When Pt$_{2}$AuSn$_{4}$ intermetallic (R$\bar{3}$m) is calculated with PET-OMAD-S (machine-learned potential), the average volume per atom is 22 Å³/atom. We ran PBEsol on silver copper oxide (AgCu$_{2}$O$_{4}$) (Imma) and found that its average volume per atom is 13 Å³/atom. When MgAsP (C222) is calculated with r²SCAN, the average volume per atom is 23 Å³/atom. When Ag$_{2}$HgSiS$_{2}$Se$_{2}$ (Fmm2) is calculated with r2SCAN+D3(BJ), the average volume per atom is 24 Å³/atom.